Simulation summary

nickel(II) oxide (NiO) (R-3m), +2.4% equibiaxial strain in (11-20), other strain components zero by rigid-ion Morse (force field) => E_strained − E_unstrained 14.21 meV per atom, ⟨σ∥⟩ (tension positive) 9.697 GPa
wurtzite zinc sulphide (P6_3mc), (11-20) in-plane biaxial strain of -2.4% by revPBE => E_strained − E_unstrained 10.02 meV per atom
MoWTe4, two-dimensional (2D) nanosheet, in-plane strain: -1.5%, biaxial by DFT (LDA) => E_strained − E_unstrained 6.081 meV per atom, mean in-plane stress (σxx + σyy)/2 (negative in compression) -1.864 N/m
alpha-germanium monotelluride (R3m), (0001) in-plane biaxial strain of +1% by DFT-PBEsol => E_strained − E_unstrained 1.490 meV per atom, ⟨σ∥⟩ (tension positive) 1.002 GPa
wurtzite zinc(II) selenide, (0001) in-plane biaxial strain of -1% by DFT-r2SCAN (remark: doubtful: it includes the strain energy of another functional's geometry) => E_strained − E_unstrained 4.413 meV per atom
BaAg2As2 (I4/mmm), +3% uniaxial strain along [100] by PET-MAD-S 1.6 (machine-learned potential) => E_strained − E_unstrained 4.854 meV per atom, uniaxial stress σ (positive in tension) 2.181 GPa
HfSnS4 (P-3m1), uniaxial strain ε = -0.5% along [11-20] by PET-OMat-S+D3(BJ) (machine-learned potential) => E_strained − E_unstrained 0.213 meV per atom, uniaxial stress σ (positive in tension) -0.636 GPa
BaAlSiH (P3m1), (0001) in-plane biaxial strain of -1.6% by DFT-PBEsol => E_strained − E_unstrained 4.937 meV per atom, ⟨σ∥⟩ (tension positive) -2.492 GPa
Hf2ZrTiO8 (Pm), +1.6% strain along the [010] axis, no transverse cell relaxation by PET-MAD-S 1.6 (machine-learned potential) => E_strained − E_unstrained 2.312 meV per atom, uniaxial stress σ (positive in tension) 4.115 GPa
HfZrTi2O8 (C222), (001) in-plane biaxial strain of +1.5% by PET-MAD-S 1.6 (machine-learned potential) => E_strained − E_unstrained 3.306 meV per atom, ⟨σ∥⟩ (tension positive) 2.789 GPa
Fe3PtNi4 (P4/mmm), +0.5% uniaxial strain along [001] by MACE-MPA-0 (machine-learned potential) => E_strained − E_unstrained 0.195 meV per atom, uniaxial stress σ (positive in tension) 1.055 GPa
In3P2As (Imm2), uniaxial strain ε = +3% along [100] by DFT-PBE => E_strained − E_unstrained 5.586 meV per atom, uniaxial stress σ (positive in tension) 2.159 GPa
purple gold (AuAl2), uniaxial strain ε = -1% along [111] by EAM (force field) => E_strained − E_unstrained -0.903 meV per atom, uniaxial stress σ (positive in tension) 1.491 GPa
InGaSeTe (P-3m1), (0001) in-plane biaxial strain of -1% by r²SCAN+rVV10 => E_strained − E_unstrained 1.711 meV per atom, ⟨σ∥⟩ (tension positive) -0.873 GPa
ScTeCl, two-dimensional (2D) nanosheet, -1% uniaxial strain along the shortest lattice vector by PET-OMAD-S (machine-learned potential) => E_strained − E_unstrained 0.205 meV per atom, 2D uniaxial stress σ (positive in tension) -0.141 N/m
Fe2AsI, two-dimensional (2D) nanosheet, in-plane uniaxial ε = +0.5%, ⊥ shortest lattice translation by PET-OMat-S (machine-learned potential) => E_strained − E_unstrained 0.076 meV per atom, 2D uniaxial stress σ (positive in tension) 0.155 N/m
InGa3Al2N6 (R3), +3% equibiaxial strain in (0001), other strain components zero by PET-OMAD-S (machine-learned potential) => E_strained − E_unstrained 26.67 meV per atom, ⟨σ∥⟩ (tension positive) 11.43 GPa
silicon dioxide (SiO2) (P6_222), (10-10) in-plane biaxial strain of +1.5% by non-SCC DFTB (tight binding) => E_strained − E_unstrained 3.934 meV per atom, ⟨σ∥⟩ (tension positive) 3.223 GPa
InAl3N4 (Cm), +1% strain along the [001] axis, no transverse cell relaxation by PET-OMAD-S (machine-learned potential) => E_strained − E_unstrained 1.124 meV per atom, uniaxial stress σ (positive in tension) 3.033 GPa
BiSbIBr5, two-dimensional (2D) nanosheet, in-plane strain: +2.25%, biaxial by PET-OMat-S (machine-learned potential) => E_strained − E_unstrained 2.967 meV per atom, mean in-plane stress (σxx + σyy)/2 (negative in compression) 0.348 N/m
SnSiGeO6 (P1), (010) in-plane biaxial strain of +1.6% by MACE-MPA-0 (machine-learned potential) => E_strained − E_unstrained 1.466 meV per atom, ⟨σ∥⟩ (tension positive) 0.949 GPa
ThHg2 (P63/mmc), -3.6% biaxial strain in the (10-10) plane, other dimensions held by MACE-MPA-0 (machine-learned potential) => E_strained − E_unstrained 40.94 meV per atom, ⟨σ∥⟩ (tension positive) -7.958 GPa
ZrTi3O8 (P-4m2), uniaxial strain ε = -1.5% along [001] by rigid-ion Morse (force field) => E_strained − E_unstrained 1.546 meV per atom, uniaxial stress σ (positive in tension) -2.722 GPa
Si9Ge3N16 (P1), (100) in-plane biaxial strain of -1% by DFT-r2SCAN => E_strained − E_unstrained 3.241 meV per atom, ⟨σ∥⟩ (tension positive) -4.798 GPa
trigonal selenium, (0001) in-plane biaxial strain of -2.4% by r²SCAN+rVV10 => E_strained − E_unstrained 2.208 meV per atom, ⟨σ∥⟩ (tension positive) -0.594 GPa
tantala (Ta2O5) (Cm), sheared by +4.5% between the [010] and [001] axes by MACE-MPA-0 (machine-learned potential) => E_strained − E_unstrained 4.132 meV per atom, shearing stress 2.247 GPa
ScBa2NbO6 (P4/mmm), (001) in-plane biaxial strain of +1.6% by MACE-MPA-0 (machine-learned potential) => E_strained − E_unstrained 6.784 meV per atom, ⟨σ∥⟩ (tension positive) 4.529 GPa
zinc(II) oxide (ZnO), +3% strain along the [0001] axis, no transverse cell relaxation by DFT (LDA) => E_strained − E_unstrained 7.728 meV per atom, uniaxial stress σ (positive in tension) 7.303 GPa
NaAgCl2 (P4/mmm), (110) in-plane biaxial strain of +1.6% by DFT-PBEsol => E_strained − E_unstrained 2.022 meV per atom, ⟨σ∥⟩ (tension positive) 1.040 GPa
Al (Fm-3m), -3.6% biaxial strain in the (110) plane by SevenNet-0 (machine-learned potential) => E_strained − E_unstrained 13.93 meV per atom, ⟨σ∥⟩ (tension positive) -3.717 GPa
CsBrF (I4/mmm), (001) in-plane biaxial strain of +1.5% by DFT-PBE => E_strained − E_unstrained 1.547 meV per atom, ⟨σ∥⟩ (tension positive) 0.524 GPa
Nb3VC2 (P3m1), +4.5% shear strain between [1-100] and [11-20] by MACE-MPA-0 (machine-learned potential) => E_strained − E_unstrained 10.08 meV per atom, shearing stress 5.395 GPa